An O interstitial defect next to a substitutional Zn atom in Si-I (charge -1, spin 1/2, about Cs symmetry, nucleus: Si with 4 Si at 2.36 to 2.37 Å, 3.87 Å from the atom with the most spin, mean of 2 alike) was studied in hybrid DFT (HSE06) (remark: the isotropic part lacks core polarization), where its isotropic part of the ²⁹Si hyperfine tensor equals -21.5 MHz and its b(²⁹Si) (A∥ = a + 2b) equals -3.30 MHz.